[PBEsol ΔSCF on r2SCAN geometries] zinc-blende CdTe (F-43m), interstitial H, charge -1, atom: Te with 4 Cd at 2.80 to 3.33 Å, 5.3 Å from the defect (remark: such values missed their lab check, which had only other elements): ΔBE(Te 3d) vs. defect-free bulk = -0.44 eV
[r2SCAN ΔSCF] zinc-blende GaAs (F-43m), Mg on Ga's site next to Te on As's site, charge 0, atom: Te with 3 Ga at 2.65 Å and 1 Mg at 2.75 Å, part of the defect (remark: such values missed their lab check, which had only other elements; one k-point can split like atoms by about 0.3 eV): Te 3d core-level binding energy shift relative to substitutional Te on the As site in charge state +1 = -0.47 eV, Te 3d initial-state CLS vs. Te_As (q = +1) = -0.57 eV, core-hole screening contribution to the Te 3d binding-energy shift with respect to substitutional Te_As with charge +1 = 0.10 eV